Calculated properties

PBEsol ΔSCF on r2SCAN+rVV10 geometries predicts that a Zr atom (bonded to 4 Cl, and to 3 F of the surface) of intact adsorbed ZrCl4 on fluorinated monoclinic HfO2(-111), with 18.3 F per nm² (coverage 0.76 per nm²) (remark: its lab check passed, but had no case like this; the surface is metastable, as it has a lower form; partly dissociated, with a bond stretched by over 18%; its calibration, in a metal, may not carry over; less sure for a transition metal in a compound) has a binding energy E_b of the zirconium 3d5/2 level with respect to the vacuum level of the surface without adsorbates (calibrated to one measured line) of 188.40 eV.
HSE06 ΔSCF on r2SCAN+rVV10 geometries predicts that a surface Zr atom (bonded to 6 O, and to C of the adsorbate; 0.8 Å below the adsorbate-free surface's top heavy atom) beside intact adsorbed InMe3 on bare monoclinic-phase ZrO2 (-111) substrate (coverage 0.75 per nm²) (remark: its lab check passed, but had no case like this; its calibration, in a metal, may not carry over; less sure for a transition metal in a compound) has a binding energy E_b of the zirconium 3d5/2 level with respect to the vacuum level of the surface without adsorbates (calibrated to one measured line) of 186.83 eV.
r2SCAN ΔSCF on r2SCAN+rVV10 geometries gives a Zr atom (in C9H17N2Zr; bonded to 2 N and 5 C, and to N of the surface) of the adsorbed product of the step ZrCp(NMe2)3 → Zr(C5H5)(NMe2)2* + NMe2* on TiN(100) (clean surface) (coverage 0.86 per nm²) (remark: its lab check passed, but had no case like this; the program warned about the relaxation's electronic state; its calibration, in a metal, may not carry over; the product may have lower forms; less sure for a transition metal in a compound) a binding energy of the Zr 3d5/2 photoemission line (zero at the Fermi level, calibrated using one measured line) of 180.04 eV.
r2SCAN ΔSCF on r2SCAN+rVV10 geometries predicts that a Zr atom (in C9H17N2Zr; bonded to 2 N and 5 C, and to F of the surface) of reacted ZrCp(NMe2)3 (split into C9H17FN2Zr (with F from the slab, with no bond to the surface) and C2H6N (on Si)) on α-cristobalite SiO2(101) at a surface fluorine coverage of 4.9 nm⁻² (coverage 0.61 per nm²) (remark: its lab check passed, but had no case like this; its calibration, in a metal, may not carry over; other products may be lower; less sure for a transition metal in a compound) has a binding energy E_b of the zirconium 3d5/2 level with respect to the vacuum level of the surface without adsorbates (calibrated to one measured line) of 186.44 eV.
PBEsol ΔSCF on r2SCAN+rVV10 geometries predicts that a Zr atom (in ClZr; bonded to Cl, and to 3 O of the surface) of the adsorbed product of the step O-H* + (O)2ZrCl2* → (O)3ZrCl* + HCl (earlier: ZrCl4 binds at O-H and loses Cl as HCl, then the grafted group loses Cl as HCl to another O-H) on hydroxylated (0001) surface of α-Al2O3 with a bridging OH density of 15.3 nm⁻² (coverage 0.73 per nm²) (remark: its lab check passed, but had no case like this; its calibration, in a metal, may not carry over; the product may have lower forms; less sure for a transition metal in a compound) has a binding energy E_b of the zirconium 3d5/2 level with respect to the vacuum level of the surface without adsorbates (calibrated to one measured line) of 185.13 eV.